| Crystal | Symmetry | System | Theory | Remark | Result |
|---|---|---|---|---|---|
| monoclinic argentic fluoride | #14 | 2D form, 2 layers | PBE+D3(BJ) | - | density of states within about 0.2 eV of the Fermi level 0.631 states/eV per atom |
| hexagonal titanium monosulphide | #187 | (11-20) slab, 8.1 Å film | PBE | - | density of states within about 0.2 eV of the Fermi level 0.920 states/eV per atom |
| CuNi<sub>2</sub>Co<sub>2</sub> | - | (001)-oriented film, about 12 Å thick (on the ordered crystal's own axes), with Ru for the outermost Co | PBE | - | density of states within about 0.2 eV of the Fermi level 1.277 states/eV per atom; spin polarisation near the Fermi level -39.13 %; largest spin moment on one atom 1.670 μB |
| tetragonal AlGaCo<sub>2</sub> | #123 | (110) slab, 6.1 Å film | PBE | - | density of states within about 0.2 eV of the Fermi level 0.958 states/eV per atom |
| cubic Sn<sub>3</sub>Y | - | (111) slab, 8.0 Å film | WC | doubtful | density of states within about 0.2 eV of the Fermi level 0.480 states/eV per atom |
| ThCr2Si2-type Ni<sub>2</sub>BaAs<sub>2</sub> | - | (100) slab, 6.1 Å film | PBEsol | - | density of states within about 0.2 eV of the Fermi level 0.698 states/eV per atom |
| trigonal Sc<sub>2</sub>LuN<sub>3</sub> | #164 | (10-10) slab, 5.6 Å film | PBE | doubtful | density of states within about 0.2 eV of the Fermi level 0.399 states/eV per atom |
| tetragonal Al<sub>2</sub>CuNi | #123 | - | AM05 | - | density of states within about 0.2 eV of the Fermi level 0.225 states/eV per atom; mean Fermi velocity 8.780 10⁵ m/s |
| MoN | I4/mmm | - | LDA | - | density of states within about 0.2 eV of the Fermi level 0.448 states/eV per atom |
| rhombohedral TiScCN | #160 | (11-20) slab, 7.8 Å film | PBE | - | density of states within about 0.2 eV of the Fermi level 0.265 states/eV per atom |
| tetragonal GaTh<sub>2</sub> | #140 | (100) slab, 11.2 Å film | r2SCAN | doubtful | density of states within about 0.2 eV of the Fermi level 1.151 states/eV per atom |
| tetragonal tungsten silicide | - | (110) slab, 11.3 Å film | AM05 | - | density of states within about 0.2 eV of the Fermi level 0.452 states/eV per atom |
| orthorhombic NbTiO<sub>4</sub> | #65 | (010) slab, 3.4 Å film | PBE | - | density of states within about 0.2 eV of the Fermi level 0.505 states/eV per atom |
| tetragonal NiCo<sub>2</sub>Si<sub>6</sub> | #139 | (100) slab, 5.6 Å film | r2SCAN | - | density of states within about 0.2 eV of the Fermi level 0.481 states/eV per atom |
| RhCo4 | Immm | - | PBEsol | - | density of states within about 0.2 eV of the Fermi level 1.301 states/eV per atom; spin polarisation near the Fermi level -40.06 %; largest spin moment on one atom 1.684 μB |
| orthorhombic NbTaN<sub>2</sub> | #44 | (100) slab, 4.4 Å film | PBE | - | density of states within about 0.2 eV of the Fermi level 0.833 states/eV per atom |
| rhombohedral NbHfC<sub>2</sub> | #166 | (10-10) slab, 3.7 Å film | r2SCAN | - | density of states within about 0.2 eV of the Fermi level 0.279 states/eV per atom |
| hexagonal Ga<sub>3</sub>ScC<sub>3</sub> | #187 | (11-20) slab, 3.4 Å film | r2SCAN+D3(BJ) | - | density of states within about 0.2 eV of the Fermi level 0.453 states/eV per atom |
| 1T-tantalum disulphide | - | 2D form, 5 layers | rVV10 | - | density of states within about 0.2 eV of the Fermi level 0.553 states/eV per atom |
| monoclinic PtTaAs<sub>2</sub>Br<sub>2</sub> | #6 | - | PBE+D3(BJ) | - | density of states within about 0.2 eV of the Fermi level 0.376 states/eV per atom |
| monoclinic Al<sub>5</sub>Cu<sub>3</sub>Ni<sub>2</sub> | #8 | (010) slab, 8.0 Å film | PBEsol | doubtful | density of states within about 0.2 eV of the Fermi level 0.441 states/eV per atom |
| hexagonal Au<sub>2</sub>Ba | #191 | (11-20) slab, 9.6 Å film | LDA | doubtful | density of states within about 0.2 eV of the Fermi level 0.288 states/eV per atom |
| orthorhombic MoW<sub>2</sub>Si<sub>6</sub> | #69 | (100) slab, 4.6 Å film | PBE | - | density of states within about 0.2 eV of the Fermi level 0.567 states/eV per atom |
| Ti2NbN3 | P-3m1 | (10-10) surface, 7.8 Å film | PBEsol | - | density of states within about 0.2 eV of the Fermi level 0.532 states/eV per atom |
| rhombohedral Ga<sub>2</sub>Li<sub>3</sub> | #166 | (0001) slab, 18.4 Å film | revPBE | - | density of states within about 0.2 eV of the Fermi level 0.354 states/eV per atom |
| trigonal Al<sub>2</sub>Zn | #164 | (10-10) slab, 7.3 Å film | PBEsol | - | density of states within about 0.2 eV of the Fermi level 0.429 states/eV per atom |
| metallic silver | - | (0001)-oriented film, about 7 Å thick, with Au for the outermost Ag | PBE | - | density of states within about 0.2 eV of the Fermi level 0.292 states/eV per atom |
| fct iron platinum | - | (110) slab, 3.8 Å film | PBEsol | - | density of states within about 0.2 eV of the Fermi level 0.930 states/eV per atom; spin polarisation near the Fermi level -62.43 %; largest spin moment on one atom 3.107 μB |
| TaMoGe2Si2 | C2/m | (100) surface, 16.3 Å film | PBE | - | density of states within about 0.2 eV of the Fermi level 0.471 states/eV per atom |
| tetragonal Ni<sub>2</sub>FeMn | #119 | (100) slab, 3.6 Å film | PBE | - | density of states within about 0.2 eV of the Fermi level 1.068 states/eV per atom; spin polarisation near the Fermi level -62.98 %; largest spin moment on one atom 3.893 μB |
| Ga2AsCl | Pmn21 | (010) surface, 8.4 Å film | PBE+D4 | doubtful: the cell's symmetry or starting geometry may have kept it from a lower structure | density of states within about 0.2 eV of the Fermi level 0.145 states/eV per atom |
| orthorhombic NiCoGeSi | #25 | - | r2SCAN | - | density of states within about 0.2 eV of the Fermi level 0.520 states/eV per atom; mean Fermi velocity 3.147 10⁵ m/s |